- Li2MgNi3H9 [P-3m1]: LAK (remark: doubtful: it includes the strain energy of another functional's geometry) ΔE_mix vs. Pm-3m LiNiH3 and Pm-3m MgNiH3 -21.36 meV/atom